formula, case, method, remark, result
amorphous 1:1:4 indium-gallium-zinc oxide, "O atom (bonded to 3 Zn; to 4 Zn without the defect; 3.25 Å from the defect) at an O vacancy (charge 0; the missing O was bonded to 1 Ga and 2 Zn; nearest metals Ga at 1.5 Å, Zn at 1.7 Å, Zn at 1.7 Å, Zn at 3.4 Å and Zn at 3.4 Å)", LAK on r2SCAN geometries, such values missed their lab check; a learned potential made the glass, quadrupole coupling C_Q of ¹⁷O 3.84 MHz
amorphous In-Ga-Zn oxide (In:Ga:Zn = 3:1:1), "O atom (bonded to 3 In and 1 Zn; 2.80 Å from the defect) at interstitial H (charge -1; as H on metal; nearest metals In at 1.8 Å, In at 2.2 Å, Ga at 2.9 Å, In at 3.0 Å and Zn at 3.7 Å)", LAK on r2SCAN geometries, "such values missed their lab check; a learned potential made the glass; usually not the lowest form at this charge; includes a lasting rearrangement of the glass; the sign means little, as η is near 1", quadrupole coupling C_Q of ¹⁷O -2.02 MHz
InGaZnO₄ quenched into the amorphous state at 3 K ps⁻¹, "O atom (bonded to 1 In, 1 Ga and 1 Zn; to 1 In, 1 Ga and 2 Zn without the defect; 2.62 Å from the defect) at interstitial H (charge -1; as H on metal; nearest metals Zn at 1.6 Å, Zn at 1.7 Å, Ga at 2.7 Å, In at 2.9 Å and In at 3.3 Å)", HSE06 on r2SCAN geometries, such values missed their lab check; a learned potential made the glass; usually not the lowest form at this charge, quadrupole coupling C_Q of ¹⁷O 5.54 MHz
amorphous 4:1:1 indium-gallium-zinc oxide, "O atom (bonded to 1 In and 2 Ga; 3.27 Å from the defect) at an O vacancy (charge 0; the missing O was bonded to 1 In, 1 Ga and 2 Zn; nearest metals Ga at 1.6 Å, In at 1.7 Å, Zn at 2.4 Å, Zn at 2.5 Å and Zn at 3.5 Å)", HSE06 on r2SCAN geometries, such values missed their lab check; a learned potential made the glass, quadrupole coupling C_Q of ¹⁷O 5.37 MHz
amorphous 2:2:1 indium-gallium-zinc oxide, "O atom (bonded to 2 In and 2 Ga at 1.87 to 2.30 Å), defect-free, quenched sample 5", LAK on r2SCAN geometries, such values missed their lab check; a learned potential made the glass, quadrupole coupling C_Q of ¹⁷O -1.70 MHz
amorphous 2:1:1 indium-gallium-zinc oxide, "O atom (bonded to 1 In and 3 Zn at 2.01 to 2.13 Å), defect-free, quenched sample 1", r2SCAN, such values missed their lab check; a learned potential made the glass, quadrupole coupling C_Q of ¹⁷O -3.31 MHz; field-gradient asymmetry η 0.83
amorphous Ga-Zn mixed oxide with a molar Ga-to-Zn ratio of 1:1, "O atom (bonded to 1 Ga and 2 Zn; 2.78 Å from the defect) at an O vacancy (charge +2; the missing O was bonded to 1 Ga and 3 Zn; nearest metals Ga at 2.5 Å, Zn at 2.6 Å, Zn at 2.7 Å, Zn at 2.8 Å and Ga at 3.6 Å)", LAK on r2SCAN geometries, "such values missed their lab check; a learned potential made the glass; includes a lasting rearrangement of the glass; the sign means little, as η is near 1", quadrupole coupling C_Q of ¹⁷O -4.88 MHz
amorphous In-Zn mixed oxide with a molar In-to-Zn ratio of 1:3, "O atom (bonded to 1 In and 4 Zn; 2.58 Å from the defect) at an O vacancy holding one H (charge -1; as H on metal; the missing O was bonded to 2 In and 2 Zn; nearest metals Zn at 1.8 Å, In at 2.0 Å, In at 2.3 Å, Zn at 2.4 Å and Zn at 3.3 Å)", LAK on r2SCAN geometries, "such values missed their lab check; a learned potential made the glass; it may ionize in a larger cell; metals trap two of the electrons, and in HSE06 such forms are almost never as stable as charge +1", quadrupole coupling C_Q of ¹⁷O -1.82 MHz
amorphous 1:3:2 indium-gallium-zinc oxide, "O atom (bonded to 3 Ga; 2.81 Å from the defect) at an O vacancy holding one H (charge -1; as H on metal; the missing O was bonded to 1 In and 2 Ga; nearest metals Ga at 1.8 Å, Ga at 2.0 Å, Ga at 2.8 Å, In at 3.0 Å and Zn at 3.3 Å)", LAK on r2SCAN geometries, "such values missed their lab check; a learned potential made the glass; metals trap two of the electrons, and in HSE06 such forms are almost never as stable as charge +1; includes a lasting rearrangement of the glass", quadrupole coupling C_Q of ¹⁷O 4.68 MHz
amorphous 3:1:2 indium-gallium-zinc oxide, "O atom (bonded to 3 In and 1 Zn; 3.80 Å from the defect) at interstitial H (charge +1; as a hydroxyl; nearest metals In at 2.4 Å, In at 2.6 Å, In at 2.8 Å, In at 2.9 Å and In at 3.4 Å)", HSE06 on r2SCAN geometries, such values missed their lab check; a learned potential made the glass, quadrupole coupling C_Q of ¹⁷O 4.36 MHz
amorphous 5:1:3 indium-gallium-zinc oxide, "O atom (bonded to 2 In and 2 Zn; 3.77 Å from the defect) at interstitial H (charge -1; as H on metal; nearest metals Zn at 1.7 Å, In at 2.0 Å, In at 3.0 Å, Zn at 3.1 Å and In at 3.5 Å)", r2SCAN, such values missed their lab check; a learned potential made the glass; usually not the lowest form at this charge, quadrupole coupling C_Q of ¹⁷O 1.98 MHz; field-gradient asymmetry η 0.29
amorphous In-Ga-Zn oxide (In:Ga:Zn = 2:1:2), "O atom (bonded to 2 Ga and 1 Zn at 1.85 to 1.99 Å), defect-free, quenched sample 3", r2SCAN, such values missed their lab check; a learned potential made the glass, quadrupole coupling C_Q of ¹⁷O 3.78 MHz; field-gradient asymmetry η 0.42
amorphous In-Ga-Zn oxide (In:Ga:Zn = 1:4:1), "O atom (bonded to 2 In, 1 Ga and 1 Zn; to 2 In and 1 Ga without the defect; 3.36 Å from the defect) at interstitial H (charge -1; as a hydroxyl; nearest metals Ga at 2.4 Å, Ga at 2.5 Å, In at 2.6 Å, Ga at 2.7 Å and In at 2.9 Å)", LAK on r2SCAN geometries, "such values missed their lab check; a learned potential made the glass; metals trap two of the electrons, and in HSE06 such forms are almost never as stable as charge +1; includes a lasting rearrangement of the glass; the sign means little, as η is near 1", quadrupole coupling C_Q of ¹⁷O -2.61 MHz
amorphous In-Zn mixed oxide with a molar In-to-Zn ratio of 1:2, "O atom (bonded to 1 In and 3 Zn; 3.33 Å from the defect) at an O vacancy holding one H (charge +1; as H on metal; the missing O was bonded to 3 In and 1 Zn; nearest metals Zn at 2.1 Å, In at 2.1 Å, In at 2.6 Å, In at 3.1 Å and In at 3.2 Å)", r2SCAN, such values missed their lab check; a learned potential made the glass, quadrupole coupling C_Q of ¹⁷O -2.33 MHz; field-gradient asymmetry η 0.80
amorphous In-Zn mixed oxide with a molar In-to-Zn ratio of 1:5, "O atom (bonded to 3 Zn; to 4 Zn without the defect; 2.55 Å from the defect) at an O vacancy holding one H (charge +1; as H on metal; the missing O was bonded to 1 In and 4 Zn; nearest metals Zn at 1.8 Å, Zn at 2.2 Å, In at 2.2 Å, Zn at 2.6 Å and Zn at 2.7 Å)", LAK on r2SCAN geometries, such values missed their lab check; a learned potential made the glass, quadrupole coupling C_Q of ¹⁷O 3.06 MHz
amorphous Ga-Zn oxide (Ga:Zn = 5:1), "O atom (neighbours Ga at 1.83 Å (which has 5 O), Ga at 1.90 Å (4 O), Zn at 1.99 Å (4 O); 1.79 Å from the defect) at an O vacancy holding one H (charge -1; as H on metal; the missing O was bonded to 2 Ga and 2 Zn; nearest metals Ga at 1.4 Å, Ga at 1.7 Å, Ga at 2.1 Å, Ga at 3.0 Å and Ga at 3.6 Å)", HSE06 on r2SCAN geometries, "such values missed their lab check; a learned potential made the glass; metals trap two of the electrons, and in HSE06 such forms are almost never as stable as charge +1", quadrupole coupling C_Q of ¹⁷O 4.93 MHz; field-gradient asymmetry η 0.36